Q: What does r²SCAN give for an O atom (bonded to 1 In, 2 Ga and 1 Zn; to 3 In and 1 Ga without the defect; 1.86 Å from the defect) at an O vacancy holding one H (charge -1; as H on metal; the missing O was bonded to 3 In and 1 Ga; nearest metals Ga at 1.5 Å, Zn at 1.9 Å, Ga at 2.2 Å, Zn at 3.2 Å and Ga at 3.3 Å) in InGaZnO₄ with an amorphous structure (remark: not checked against measurements; a learned potential made the glass; metals trap two of the electrons, and in HSE06 such forms are almost never as stable as charge +1; without the cell's charged background, about 0.2 eV higher per unit of positive charge; with the core hole its sign may differ)?
A: The initial-state O 1s binding-energy shift (relative to its element's mean in the defect-free film) is 0.48 eV and the initial-state O 1s binding-energy shift (relative to the same atom without the defect) is 0.29 eV.